Calculated properties

Crystal & Functional & First-neighbour Ni distance at the step foot [Å] & Bader charge at the step's foot [e] & Size of the Hirshfeld local spin moment at the step foot [Bohr magnetons] \\
\hline
lone Ru adatom at a square-microfaceted A step on Ni(111) & RPBE & 2.43 & 0.00 & 2.11 \\